Computed values

An O atom (bonded to 3 Ga; 3.76 Å from the defect) at an O vacancy (charge +2; the missing O was bonded to 1 Ga and 2 Zn; nearest metals Ga at 2.3 Å, Zn at 2.4 Å, Zn at 2.9 Å, Ga at 2.9 Å and Ga at 3.1 Å) in Ga-Zn-O in the amorphous phase (Ga:Zn at. ratio 1:1) was studied in r²SCAN (remark: not checked against measurements; a learned potential made the glass; without the cell's charged background, about 0.2 eV higher per unit of positive charge; with the core hole its sign may differ), where its O 1s BE shift (initial state only) vs. mean O BE of the defect-free film equals 0.75 eV and its O 1s binding energy shift without final-state effects, relative to the same atom in the absence of the defect equals 0.13 eV.
An O atom (bonded to 3 Ga; 3.08 Å from the defect) at interstitial H (charge -1; as H on metal; nearest metals Ga at 1.5 Å, Ga at 2.4 Å, Ga at 2.6 Å, Ga at 3.0 Å and Ga at 3.1 Å) in Ga-Zn-O in the amorphous phase (Ga:Zn at. ratio 5:1) was studied in r²SCAN (remark: not checked against measurements; a learned potential made the glass; usually not the lowest form at this charge; without the cell's charged background, about 0.2 eV higher per unit of positive charge; with the core hole its sign may differ), where its O 1s BE shift (initial state only) vs. mean O BE of the defect-free film equals -0.10 eV and its O 1s binding energy shift without final-state effects, relative to the same atom in the absence of the defect equals 0.07 eV.
Within r²SCAN, an O atom (bonded to 3 In and 1 Ga; 2.29 Å from the defect) at an O vacancy with one H 2.8 Å away (charge -1; as H on metal; the missing O was bonded to 2 In and 2 Ga; the metals nearest to the vacant site are In at 1.8 Å, Ga at 1.9 Å, In at 2.2 Å, Ga at 2.5 Å and Ga at 3.6 Å) in In-Ga-O in the amorphous phase (In:Ga at. ratio 2:1) (remark: not checked against measurements; a learned potential made the glass; metals trap two of the electrons, and in HSE06 such forms are almost never as stable as charge +1; includes a lasting rearrangement of the glass; without the cell's charged background, about 0.2 eV higher per unit of positive charge; with the core hole its sign may differ) is found to have an O 1s BE shift (initial state only) vs. mean O BE of the defect-free film of 0.38 eV and an O 1s binding energy shift without final-state effects, relative to the same atom in the absence of the defect of 0.21 eV.
Within r²SCAN, an O atom (bonded to 2 Ga and 1 Zn; to 1 In, 2 Ga and 1 Zn without the defect; 3.51 Å from the defect) at interstitial H (charge -1; as a hydroxyl; nearest metals Ga at 2.5 Å, Zn at 2.5 Å, Ga at 2.5 Å, Ga at 2.5 Å and Ga at 2.7 Å) in a-InGaZnO (In:Ga:Zn = 1:4:1) (remark: not checked against measurements; a learned potential made the glass; metals trap two of the electrons, and in HSE06 such forms are almost never as stable as charge +1; includes a lasting rearrangement of the glass; without the cell's charged background, about 0.2 eV higher per unit of positive charge; with the core hole its sign may differ) is found to have an O 1s BE shift (initial state only) vs. mean O BE of the defect-free film of -0.52 eV and an O 1s binding energy shift without final-state effects, relative to the same atom in the absence of the defect of -0.74 eV.
Within r²SCAN, an O atom (bonded to 2 In and 2 Zn; 3.26 Å from the defect) at an O vacancy holding one H (charge -1; as H on metal; the missing O was bonded to 2 In and 2 Zn; nearest metals In at 1.9 Å, Zn at 2.1 Å, Zn at 2.1 Å, In at 2.2 Å and Zn at 3.5 Å) in In-Zn-O in the amorphous phase (In:Zn at. ratio 1:2) (remark: not checked against measurements; a learned potential made the glass; it may ionize in a larger cell; metals trap two of the electrons, and in HSE06 such forms are almost never as stable as charge +1; without the cell's charged background, about 0.2 eV higher per unit of positive charge; with the core hole its sign may differ) is found to have an O 1s BE shift (initial state only) vs. mean O BE of the defect-free film of 0.19 eV and an O 1s binding energy shift without final-state effects, relative to the same atom in the absence of the defect of -0.16 eV.
Within r²SCAN, an O atom (bonded to 2 In and 1 Ga; 2.93 Å from the defect) at interstitial H (charge -1; as H on metal; nearest metals Zn at 1.6 Å, Ga at 1.8 Å, In at 3.1 Å, In at 3.3 Å and In at 3.3 Å) in a-InGaZnO (In:Ga:Zn = 3:1:1) (remark: not checked against measurements; a learned potential made the glass; usually not the lowest form at this charge; without the cell's charged background, about 0.2 eV higher per unit of positive charge; with the core hole its sign may differ) is found to have an O 1s BE shift (initial state only) vs. mean O BE of the defect-free film of 0.14 eV and an O 1s binding energy shift without final-state effects, relative to the same atom in the absence of the defect of -0.08 eV.
An O atom (neighbours Ga at 1.83 Å (which has 4 O), Ga at 1.93 Å (5 O), In at 2.30 Å (5 O), In at 2.58 Å (7 O)) in a-InGaZnO (In:Ga:Zn = 2:1:2) (defect-free, quenched sample 5) was studied in r²SCAN (remark: not checked against measurements; a learned potential made the glass), where its O 1s BE shift (initial state only) vs. mean O BE of the defect-free film equals 0.23 eV.
An O atom (bonded to 1 In and 3 Ga; to 1 In and 2 Ga without the defect; 2.89 Å from the defect) at interstitial H (charge -1; as a hydroxyl; nearest metals Ga at 2.3 Å, Ga at 2.5 Å, In at 2.5 Å, Ga at 2.9 Å and In at 3.0 Å) in In-Ga-O in the amorphous phase (In:Ga at. ratio 1:2) was studied in r²SCAN (remark: not checked against measurements; a learned potential made the glass; metals trap two of the electrons, and in HSE06 such forms are almost never as stable as charge +1; includes a lasting rearrangement of the glass; without the cell's charged background, about 0.2 eV higher per unit of positive charge; with the core hole its sign may differ), where its O 1s BE shift (initial state only) vs. mean O BE of the defect-free film equals -0.18 eV and its O 1s binding energy shift without final-state effects, relative to the same atom in the absence of the defect equals 0.42 eV.
Within r²SCAN, an O atom (bonded to 3 Ga; 3.53 Å from the defect) at an O vacancy (charge +2; the missing O was bonded to 3 Ga; nearest metals Ga at 1.8 Å, Ga at 2.3 Å, Ga at 2.4 Å, Ga at 2.5 Å and In at 3.5 Å) in amorphous In-Ga oxide (In:Ga = 1:5) (remark: not checked against measurements; a learned potential made the glass; without the cell's charged background, about 0.2 eV higher per unit of positive charge; with the core hole its sign may differ) is found to have an O 1s BE shift (initial state only) vs. mean O BE of the defect-free film of 0.36 eV and an O 1s binding energy shift without final-state effects, relative to the same atom in the absence of the defect of 0.29 eV.
An O atom (bonded to 3 In and 1 Zn; 3.02 Å from the defect) at interstitial H (charge -1; as H on metal; nearest metals Zn at 1.7 Å, In at 1.9 Å, Zn at 2.2 Å, In at 2.5 Å and Zn at 2.9 Å) in In-Zn-O in the amorphous phase (In:Zn at. ratio 1:3) was studied in r²SCAN (remark: not checked against measurements; a learned potential made the glass; usually not the lowest form at this charge; without the cell's charged background, about 0.2 eV higher per unit of positive charge; with the core hole its sign may differ), where its O 1s BE shift (initial state only) vs. mean O BE of the defect-free film equals -0.14 eV and its O 1s binding energy shift without final-state effects, relative to the same atom in the absence of the defect equals -0.26 eV.
An O atom (bonded to 3 Ga; 2.03 Å from the defect) at interstitial H (charge -1; as a hydroxyl; nearest metals In at 2.6 Å, In at 2.6 Å, Ga at 2.7 Å, In at 2.7 Å and Ga at 3.0 Å) in a-InGaZnO (In:Ga:Zn = 3:2:1) was studied in r²SCAN (remark: not checked against measurements; a learned potential made the glass; it may ionize in a larger cell; metals trap two of the electrons, and in HSE06 such forms are almost never as stable as charge +1; without the cell's charged background, about 0.2 eV higher per unit of positive charge; with the core hole its sign may differ), where its O 1s BE shift (initial state only) vs. mean O BE of the defect-free film equals 0.31 eV and its O 1s binding energy shift without final-state effects, relative to the same atom in the absence of the defect equals -0.01 eV.
Within r²SCAN, an O atom (bonded to 2 In and 1 Zn; 3.12 Å from the defect) at an O vacancy holding one H (charge -1; as H on metal; the missing O was bonded to 2 In and 1 Ga; nearest metals Ga at 1.6 Å, In at 1.7 Å, In at 2.4 Å, Zn at 3.3 Å and Zn at 3.7 Å) in amorphous In-Ga-Zn oxide (In:Ga:Zn = 5:1:6) (remark: not checked against measurements; a learned potential made the glass; it may ionize in a larger cell; metals trap two of the electrons, and in HSE06 such forms are almost never as stable as charge +1; without the cell's charged background, about 0.2 eV higher per unit of positive charge; with the core hole its sign may differ) is found to have an O 1s BE shift (initial state only) vs. mean O BE of the defect-free film of 0.06 eV and an O 1s binding energy shift without final-state effects, relative to the same atom in the absence of the defect of -0.33 eV.
Within r²SCAN, an O atom (bonded to 4 In; 3.63 Å from the defect) at an O vacancy holding one H (charge +1; as H on metal; the missing O was bonded to 3 In and 1 Ga; nearest metals Ga at 2.0 Å, In at 2.1 Å, In at 2.2 Å, In at 2.4 Å and In at 3.6 Å) in In-Ga-O in the amorphous phase (In:Ga at. ratio 3:1) (remark: not checked against measurements; a learned potential made the glass; without the cell's charged background, about 0.2 eV higher per unit of positive charge; with the core hole its sign may differ) is found to have an O 1s BE shift (initial state only) vs. mean O BE of the defect-free film of -0.14 eV and an O 1s binding energy shift without final-state effects, relative to the same atom in the absence of the defect of 0.05 eV.
An O atom (bonded to 4 Zn; 3.67 Å from the defect) at an O vacancy (charge +2; the missing O was bonded to 1 Ga and 2 Zn; nearest metals Zn at 2.1 Å, Zn at 2.3 Å, Ga at 2.9 Å, Zn at 3.1 Å and Zn at 3.2 Å) in a-InGaZnO (In:Ga:Zn = 1:1:4) was studied in r²SCAN (remark: not checked against measurements; a learned potential made the glass; without the cell's charged background, about 0.2 eV higher per unit of positive charge; with the core hole its sign may differ), where its O 1s BE shift (initial state only) vs. mean O BE of the defect-free film equals 0.48 eV and its O 1s binding energy shift without final-state effects, relative to the same atom in the absence of the defect equals 0.27 eV.
An O atom (bonded to 4 In; 2.99 Å from the defect) at interstitial H (charge -1; as H on metal; nearest metals Zn at 1.8 Å, In at 1.9 Å, In at 2.9 Å, In at 3.3 Å and In at 3.4 Å) in amorphous In-Ga-Zn oxide (In:Ga:Zn = 10:1:1) was studied in r²SCAN (remark: not checked against measurements; a learned potential made the glass; the structure isn't a minimum in HSE06; usually not the lowest form at this charge; without the cell's charged background, about 0.2 eV higher per unit of positive charge; with the core hole its sign may differ), where its O 1s BE shift (initial state only) vs. mean O BE of the defect-free film equals -0.01 eV and its O 1s binding energy shift without final-state effects, relative to the same atom in the absence of the defect equals 0.12 eV.
Within r²SCAN, an O atom (bonded to 2 In and 1 Ga; 3.24 Å from the defect) at an O vacancy (charge 0; the missing O was bonded to 1 In and 2 Ga; nearest metals Ga at 1.6 Å, In at 1.7 Å, Ga at 2.2 Å, Zn at 2.9 Å and In at 3.1 Å) in a-InGaZnO (In:Ga:Zn = 2:3:1) (remark: not checked against measurements; a learned potential made the glass; with the core hole its sign may differ) is found to have an O 1s BE shift (initial state only) vs. mean O BE of the defect-free film of -0.29 eV and an O 1s binding energy shift without final-state effects, relative to the same atom in the absence of the defect of -0.30 eV.
An O atom (bonded to 1 In and 2 Ga; 3.16 Å from the defect) at interstitial H (charge -1; as a hydroxyl; nearest metals Zn at 2.3 Å, Zn at 2.4 Å, Ga at 2.6 Å, Zn at 2.8 Å and Ga at 3.1 Å) in amorphous In-Ga-Zn oxide (In:Ga:Zn = 1:2:1) was studied in r²SCAN (remark: not checked against measurements; a learned potential made the glass; metals trap two of the electrons, and in HSE06 such forms are almost never as stable as charge +1; without the cell's charged background, about 0.2 eV higher per unit of positive charge; with the core hole its sign may differ), where its O 1s BE shift (initial state only) vs. mean O BE of the defect-free film equals 0.08 eV and its O 1s binding energy shift without final-state effects, relative to the same atom in the absence of the defect equals 0.02 eV.
Within r²SCAN, an O atom (bonded to 1 In, 2 Ga and 1 Zn; 2.69 Å from the defect) at an O vacancy holding one H (charge +1; as H on metal; the missing O was bonded to 1 Ga and 3 Zn; nearest metals Zn at 1.9 Å, Zn at 1.9 Å, Ga at 2.4 Å, Zn at 3.0 Å and Ga at 3.4 Å) in a-InGaZnO (In:Ga:Zn = 1:3:2) (remark: not checked against measurements; a learned potential made the glass; without the cell's charged background, about 0.2 eV higher per unit of positive charge; with the core hole its sign may differ) is found to have an O 1s BE shift (initial state only) vs. mean O BE of the defect-free film of 0.00 eV and an O 1s binding energy shift without final-state effects, relative to the same atom in the absence of the defect of 0.32 eV.